T′-phase praseodymium cuprate, +1.6% biaxial strain in the (001) plane by PBE -> unit-cell parameter a 4.034 angstrom, unit cell dimension c 11.82 angstrom, density 7.066 g cm⁻³, nearest-neighbor distance averaged over all atoms 2.213 angstrom, shortest Cu nearest-neighbour distance 2.017 angstrom, longest Cu–X distance (X = first-shell neighbor) 2.017 angstrom [expt.: unstrained Pr2CuO4 (T', I4/mmm): a = 3.948 Å (single crystal)]
MgCo₆Ge₃Si₃ in P6̄m2, +2.4% biaxial strain in the (0001) plane by PBE -> unit-cell parameter a 5.114 angstrom, unit cell dimension c 7.467 angstrom, density 6.677 g cm⁻³, nearest-neighbor distance averaged over all atoms 2.381 angstrom, shortest Ge nearest-neighbour distance 2.417 angstrom, longest Ge–X distance (X = first-shell neighbor) 2.649 angstrom
SrBaRhO₄ in I4mm by PBEsol -> unit-cell parameter a 3.929 angstrom, unit cell dimension c 12.93 angstrom, density 6.522 g cm⁻³, nearest-neighbor distance averaged over all atoms 2.156 angstrom, shortest Sr nearest-neighbour distance 2.557 angstrom, longest Sr–X distance (X = first-shell neighbor) 2.784 angstrom
KLaSn₂O₆ in P4/mmm, +0.5% biaxial strain in the (001) plane by PBE -> unit-cell parameter a 4.118 angstrom, unit cell dimension c 8.242 angstrom, density 6.076 g cm⁻³, nearest-neighbor distance averaged over all atoms 2.215 angstrom, shortest Sn nearest-neighbour distance 2.033 angstrom, longest Sn–X distance (X = first-shell neighbor) 2.088 angstrom
TiNb₃Co₄ in P4/mmm by PBE -> unit-cell parameter a 6.119 angstrom, unit cell dimension c 3.045 angstrom, density 8.190 g cm⁻³, nearest-neighbor distance averaged over all atoms 2.618 angstrom, shortest Nb nearest-neighbour distance 2.646 angstrom, longest Nb–X distance (X = first-shell neighbor) 3.059 angstrom
GaAl3N4 in Cc by r2SCAN -> unit-cell parameter a 10.78 angstrom, b lattice parameter 6.223 angstrom, unit cell dimension c 5.392 angstrom, density 4.026 g cm⁻³, nearest-neighbor distance averaged over all atoms 1.893 angstrom, cell angle beta (conventional cell) 109.5 deg
NbMoSSe₃ in P3m1, +1% uniaxial strain along [1-100] by PBE+D3(BJ) -> unit-cell parameter a 3.334 angstrom, unit cell dimension c 12.44 angstrom, density 6.393 g cm⁻³, nearest-neighbor distance averaged over all atoms 2.518 angstrom, shortest Se nearest-neighbour distance 2.543 angstrom, longest Se–X distance (X = first-shell neighbor) 2.579 angstrom
1T-TaS2 in P-3m1 by PBE+D3(BJ) -> unit-cell parameter a 3.327 angstrom, unit cell dimension c 5.782 angstrom, density 7.341 g cm⁻³, nearest-neighbor distance averaged over all atoms 2.466 angstrom [expt.: a = 3.35, c = 5.9 Å (1T), density = 7.16 g/cm³ (1s, x-ray)]
MgZnO2 in P3m1, -0.75% biaxial strain in the (11-20) plane by PBE -> unit-cell parameter a 3.288 angstrom, unit cell dimension c 5.169 angstrom, density 4.145 g cm⁻³, nearest-neighbor distance averaged over all atoms 1.991 angstrom, shortest O nearest-neighbour distance 1.980 angstrom, longest O–X distance (X = first-shell neighbor) 2.006 angstrom
MgAg₅Cd₄ in P4/mmm by r2SCAN -> unit-cell parameter a 3.393 angstrom, unit cell dimension c 16.15 angstrom, density 9.050 g cm⁻³, nearest-neighbor distance averaged over all atoms 2.885 angstrom, shortest Cd nearest-neighbour distance 2.896 angstrom, longest Cd–X distance (X = first-shell neighbor) 3.393 angstrom
GeC₃O₈ in C2, +1% uniaxial strain along [100] by r2SCAN -> unit-cell parameter a 5.980 angstrom, b lattice parameter 5.893 angstrom, unit cell dimension c 6.065 angstrom, density 3.678 g cm⁻³, nearest-neighbor distance averaged over all atoms 1.404 angstrom, shortest C nearest-neighbour distance 1.362 angstrom
Sb₂S₂Te in I4/mmm, at 6 GPa by r2SCAN -> unit-cell parameter a 4.389 angstrom, unit cell dimension c 12.14 angstrom, density 6.182 g cm⁻³, nearest-neighbor distance averaged over all atoms 2.790 angstrom, shortest Te nearest-neighbour distance 3.499 angstrom, longest Te–X distance (X = first-shell neighbor) 3.745 angstrom